Computed values

crystal & symmetry & case & method & remark & result \\
\hline
Lu$_{2}$PdAg & P4/mmm & constrained to the Sc$_{2}$PdAg lattice & GGA-PBEsol & - & density of states within about 0.2 eV of the Fermi energy 0.637 states/eV per atom; average Fermi velocity 5.789 10⁵ m/s \\
Cr$_{2}$InGaO$_{6}$ & Pm & constrained to the Mo$_{2}$InGaO$_{6}$ lattice & GGA-PBEsol & - & density of states within about 0.2 eV of the Fermi energy 0.336 states/eV per atom; spin polarisation near the Fermi level 74.73 %; largest atomic spin magnetic moment 2.571 Bohr magnetons \\
Y$_{2}$InAl & Amm2 & constrained to the Y$_{2}$InSn lattice & LDA & - & density of states within about 0.2 eV of the Fermi energy 0.930 states/eV per atom \\
TiZr$_{2}$Si$_{2}$ & P4/mbm & - & BLYP & - & density of states within about 0.2 eV of the Fermi energy 1.061 states/eV per atom \\
alpha-yttrium dicarbide & - & biaxial ε$_{∥}$ = +2%, (001) plane & SOGGA & - & density of states within about 0.2 eV of the Fermi energy 0.253 states/eV per atom; average Fermi velocity 9.432 10⁵ m/s; total energy per atom referenced to zero strain 8.640 meV/atom; mean biaxial stress (tension positive) 5.087 GPa \\
Ni$_{2}$CuAl$_{3}$ & P$\bar{3}$m1 & - & HSE12s & - & density of states within about 0.2 eV of the Fermi energy 0.198 states/eV per atom \\
HfIrCuAl & F$\bar{4}$3m & - & r²SCAN & - & density of states within about 0.2 eV of the Fermi energy 0.567 states/eV per atom; average Fermi velocity 4.399 10⁵ m/s; isotropically averaged Drude plasma energy 4.605 eV; direction-averaged ρλ 11.26 10⁻¹⁶ Ω m² \\
Ta$_{3}$Mo$_{3}$Sb$_{2}$ & R32 & constrained to the V$_{3}$Mo$_{3}$Sb$_{2}$ lattice & r2SCAN+SOC & - & density of states within about 0.2 eV of the Fermi energy 0.437 states/eV per atom \\
D022 TaPd$_{3}$ & - & +3% biaxial strain in (001), no Poisson relaxation & GGA-PBEsol & - & density of states within about 0.2 eV of the Fermi energy 0.389 states/eV per atom; average Fermi velocity 5.009 10⁵ m/s; total energy per atom referenced to zero strain 41.13 meV/atom; mean biaxial stress (tension positive) 13.54 GPa \\
WMnFeAl & F$\bar{4}$3m & biaxial ε$_{∥}$ = +1%, (001) plane & r2SCAN+rVV10 & - & density of states within about 0.2 eV of the Fermi energy 0.144 states/eV per atom; total energy per atom referenced to zero strain 4.032 meV/atom; mean biaxial stress (tension positive) 5.227 GPa \\
Au2SnIn & Fm-3m & - & LDA & - & density of states within about 0.2 eV of the Fermi energy 0.429 states/eV per atom; average Fermi velocity 12.40 10⁵ m/s \\
YCoZnAl$_{2}$ & I4mm & - & LDA & - & density of states within about 0.2 eV of the Fermi energy 0.764 states/eV per atom \\
Lu$_{2}$AsBi & R$\bar{3}$m & +2.4% biaxial strain in (0001), no Poisson relaxation & HSE06 & - & density of states within about 0.2 eV of the Fermi energy 0.102 states/eV per atom; total energy per atom referenced to zero strain 14.34 meV/atom; mean biaxial stress (tension positive) 3.442 GPa \\
Sr$_{2}$Fe$_{2}$OSe$_{2}$F$_{2}$ & I4/mmm & pressure: 12 GPa & r²SCAN & - & density of states within about 0.2 eV of the Fermi energy 0.244 states/eV per atom; spin polarisation near the Fermi level -87.33 %; largest atomic spin magnetic moment 3.389 Bohr magnetons \\
D022 VPd3 & I4/mmm & -2% biaxial strain in the (001) plane & r²SCAN & - & density of states within about 0.2 eV of the Fermi energy 0.713 states/eV per atom; average Fermi velocity 3.777 10⁵ m/s; spin polarisation near the Fermi level 39.87 %; largest atomic spin magnetic moment 1.213 Bohr magnetons; total energy per atom referenced to zero strain 7.568 meV/atom; mean biaxial stress (tension positive) -4.554 GPa \\
SrCu$_{4}$Ag & F$\bar{4}$3m & - & r²SCAN & - & density of states within about 0.2 eV of the Fermi energy 0.556 states/eV per atom; isotropically averaged Drude plasma energy 4.458 eV; direction-averaged ρλ 15.26 10⁻¹⁶ Ω m² \\
Hf$_{2}$TiSe$_{4}$Te$_{2}$ & P3m1 & +4.5% shear, axes [11$\bar{2}$0] and [0001] & rVV10 & - & density of states within about 0.2 eV of the Fermi energy 0.281 states/eV per atom; total energy per atom referenced to zero strain 1.852 meV/atom; τ$_{shear}$ 0.496 GPa \\
LaNiRuSi$_{2}$ & I$\bar{4}$m2 & constrained to the LaNiRuGe$_{2}$ lattice & r2SCAN+rVV10 & - & density of states within about 0.2 eV of the Fermi energy 0.550 states/eV per atom \\
IrAg$_{7}$ & Fm$\bar{3}$m & biaxial ε$_{∥}$ = +3%, (001) plane & GGA-PBEsol & - & density of states within about 0.2 eV of the Fermi energy 0.400 states/eV per atom; total energy per atom referenced to zero strain 8.161 meV/atom; mean biaxial stress (tension positive) 2.378 GPa \\
Mg$_{4}$IrCu & I422 & pressure: 5 GPa & r²SCAN & - & density of states within about 0.2 eV of the Fermi energy 0.197 states/eV per atom \\
ZnSm2Y & P4mm, no. 99 & with the lattice vectors of MgSm2Y & GGA-PBEsol & - & density of states within about 0.2 eV of the Fermi energy 4.521 states/eV per atom; average Fermi velocity 0.620 10⁵ m/s; spin polarisation near the Fermi level 78.96 %; largest atomic spin magnetic moment 6.161 Bohr magnetons \\
MgAl$_{3}$ & Pm$\bar{3}$m & - & AM05 & - & density of states within about 0.2 eV of the Fermi energy 0.338 states/eV per atom \\
Rb$_{2}$MnI$_{5}$Br & I4mm & - & PBEsol+SOC & - & density of states within about 0.2 eV of the Fermi energy 0.309 states/eV per atom; largest atomic spin magnetic moment 3.333 Bohr magnetons; max. abs. orbital moment on a single atom 0.099 Bohr magnetons \\
TaW$_{2}$Mo & Immm & pressure: 8 GPa & r2SCAN+D3(BJ)-ATM+SOC & - & density of states within about 0.2 eV of the Fermi energy 0.357 states/eV per atom; average Fermi velocity 7.799 10⁵ m/s \\
Ta$_{6}$BSi$_{2}$ & P$\bar{6}$2m & - & r2SCAN+rVV10 & - & density of states within about 0.2 eV of the Fermi energy 0.960 states/eV per atom \\
SnPbGe2 & Pmc21 & +0.8% biaxial strain in the (001) plane & GGA-PBEsol & - & density of states within about 0.2 eV of the Fermi energy 0.100 states/eV per atom; total energy per atom referenced to zero strain 1.276 meV/atom; mean biaxial stress (tension positive) 0.837 GPa \\
Zn$_{3}$Al & I4/mmm & - & GGA-PBEsol & - & density of states within about 0.2 eV of the Fermi energy 0.291 states/eV per atom; average Fermi velocity 14.12 10⁵ m/s; isotropically averaged Drude plasma energy 11.72 eV; Drude plasma frequency for light polarized in the basal plane 11.83 eV; Drude plasma energy ħω_p along the c axis 11.49 eV; direction-averaged ρλ 5.867 10⁻¹⁶ Ω m² \\
Ba$_{2}$MgIn$_{3}$ & Cm & - & HSE06 & - & density of states within about 0.2 eV of the Fermi energy 0.415 states/eV per atom \\
ScNi$_{5}$ & F$\bar{4}$3m & biaxial ε$_{∥}$ = +1.6%, (111) plane & r²SCAN & - & density of states within about 0.2 eV of the Fermi energy 1.346 states/eV per atom; total energy per atom referenced to zero strain 6.262 meV/atom; mean biaxial stress (tension positive) 4.940 GPa \\
LaNiCuGa & R3m & -1.5% uniaxial strain along [1-100] & rev-vdW-DF2 & - & density of states within about 0.2 eV of the Fermi energy 0.715 states/eV per atom; average Fermi velocity 3.929 10⁵ m/s \\
Ba2VSbO6 & Fm-3m & - & r²SCAN & doubtful: the run may have ended in a false, metastable or unconverged electronic or spin state & density of states within about 0.2 eV of the Fermi energy 0.545 states/eV per atom \\
CsCuF5 & C2/m & on the lattice of CsAgF5 & MS1 & doubtful & density of states within about 0.2 eV of the Fermi energy 0.117 states/eV per atom \\